Computed values

In2Al4P5Sb [No. 8], neutral point defect P(Al) (site 4 of 4), 36-atom cell; r²SCAN; average displacement of first-nearest-neighbor atoms away from the defect site 0.060 angstrom; maximum host-atom displacement 0.279 angstrom
ZrNbSe2Te2 [P2/m], neutral Se vacancy, 24-atom cell; r²SCAN+D3(BJ); average displacement of first-nearest-neighbor atoms away from the defect site 0.433 angstrom; maximum host-atom displacement 0.482 angstrom
SnSb3 [No. 25], neutral point defect V(Sn), 32-atom cell; r²SCAN; average displacement of first-nearest-neighbor atoms away from the defect site 0.175 angstrom; maximum host-atom displacement 0.421 angstrom
Sc7NiBr12 [R-3], neutral Sc vacancy (next to 6 Br), 40-atom cell; r²SCAN; average displacement of first-nearest-neighbor atoms away from the defect site 0.068 angstrom; maximum host-atom displacement 0.125 angstrom
Y2CS [R-3m], neutral C vacancy, 28-atom cell; r²SCAN; average displacement of first-nearest-neighbor atoms away from the defect site 0.138 angstrom; maximum host-atom displacement 0.142 angstrom
V2Fe3Ge [No. 194], neutral point defect v(Fe), 36-atom cell; r²SCAN (remark: doubtful); average displacement of first-nearest-neighbor atoms away from the defect site -0.021 angstrom; maximum host-atom displacement 0.289 angstrom
In2GaAl4As7 [No. 160], neutral point defect V(In) (site 1 of 2), 42-atom cell; r²SCAN; average displacement of first-nearest-neighbor atoms away from the defect site -0.303 angstrom; maximum host-atom displacement 0.434 angstrom
In6PAs5 [No. 146], neutral point defect As(In) (site 4 of 4), 48-atom cell; r²SCAN; average displacement of first-nearest-neighbor atoms away from the defect site -0.013 angstrom; maximum host-atom displacement 0.021 angstrom
Ga3AlAs2Sb2 [No. 5], neutral point defect Al(Sb), 48-atom cell; r²SCAN; average displacement of first-nearest-neighbor atoms away from the defect site -0.104 angstrom; maximum host-atom displacement 0.181 angstrom
NbFe2 [No. 227], neutral point defect Nb(Fe), 24-atom cell; r²SCAN; average displacement of first-nearest-neighbor atoms away from the defect site 0.050 angstrom; maximum host-atom displacement 0.058 angstrom
Y3Ru2Al9 [No. 71], neutral point defect V(Y) (17-fold site), 42-atom cell; r²SCAN; average displacement of first-nearest-neighbor atoms away from the defect site -0.019 angstrom; maximum host-atom displacement 0.060 angstrom
RuAgCuO4 [Imma], neutral Ag vacancy, 28-atom cell; r²SCAN; average displacement of first-nearest-neighbor atoms away from the defect site -0.013 angstrom; maximum host-atom displacement 0.061 angstrom
Hf2ZrPd4Si4 [No. 12], neutral point defect Hf(Pd), 33-atom cell; r²SCAN; average displacement of first-nearest-neighbor atoms away from the defect site 0.099 angstrom; maximum host-atom displacement 0.177 angstrom
ZrMo3C2N2 [C2/m], neutral C-on-N antisite, 32-atom cell; r²SCAN; average displacement of first-nearest-neighbor atoms away from the defect site -0.011 angstrom; maximum host-atom displacement 0.054 angstrom
Zr3Ti3Au2 [Pmm2], neutral Ti-on-Zr antisite (site 1 of 2), 32-atom cell; r²SCAN; average displacement of first-nearest-neighbor atoms away from the defect site -0.036 angstrom; maximum host-atom displacement 0.076 angstrom
Y2PtSi3 [No. 69], neutral point defect V(Y) (next to 4 Pt and 8 Si), 24-atom cell; r²SCAN; average displacement of first-nearest-neighbor atoms away from the defect site -0.014 angstrom; maximum host-atom displacement 0.066 angstrom
MgZn5SSe5 [No. 6], neutral point defect V(Se) (site 3 of 5), 24-atom cell; HSE06; average displacement of first-nearest-neighbor atoms away from the defect site -0.212 angstrom; maximum host-atom displacement 0.684 angstrom
WTi2VC4 [No. 166], neutral point defect v(C) (next to 3 Ti and 3 V), 32-atom cell; r²SCAN; average displacement of first-nearest-neighbor atoms away from the defect site 0.092 angstrom; maximum host-atom displacement 0.108 angstrom
HfPdSi [No. 62], neutral point defect Pd(Si), 24-atom cell; r²SCAN; average displacement of first-nearest-neighbor atoms away from the defect site 0.047 angstrom; maximum host-atom displacement 0.155 angstrom
SnGe4S2Se3 [No. 160], neutral point defect Se(Sn), 40-atom cell; PBEsol; average displacement of first-nearest-neighbor atoms away from the defect site 0.148 angstrom; maximum host-atom displacement 0.279 angstrom
Nb5WC3 [No. 156], neutral point defect Nb(W), 36-atom cell; r²SCAN; average displacement of first-nearest-neighbor atoms away from the defect site 0.029 angstrom; maximum host-atom displacement 0.031 angstrom
Ti4AlAsN2 [No. 187], neutral point defect Al(Ti) (site 1 of 2), 32-atom cell; r²SCAN; average displacement of first-nearest-neighbor atoms away from the defect site -0.084 angstrom; maximum host-atom displacement 0.084 angstrom
Sc2Fe3Ir [R-3m], neutral Sc-on-Fe antisite, 24-atom cell; r²SCAN; average displacement of first-nearest-neighbor atoms away from the defect site 0.068 angstrom; maximum host-atom displacement 0.080 angstrom
Zn7SeTe6 [R3m], neutral Se-on-Te antisite (site 5 of 6), 42-atom cell; PBEsol; average displacement of first-nearest-neighbor atoms away from the defect site -0.135 angstrom; maximum host-atom displacement 0.147 angstrom